Computed values

With r2SCAN, we obtain for an O atom (bonded to 1 In and 3 Zn; 2.74 Å from the defect) at interstitial H (charge -1; as a hydroxyl; nearest metals Zn at 2.4 Å, Zn at 2.4 Å, Zn at 2.5 Å, In at 2.7 Å and Ga at 2.8 Å) in amorphous InGaZnO4 (remark: such values missed their lab check; a learned potential made the glass; metals trap two of the electrons, and in HSE06 such forms are almost never as stable as charge +1; includes a lasting rearrangement of the glass) a C_Q (e²qQ/h) of ¹⁷O of 2.35 MHz and an EFG asymmetry parameter η of 0.55.